r²SCAN run on Rh2AcSi2 (1 0 3) in I4/mmm, #139 finished: surface energy = 1.20 J/m2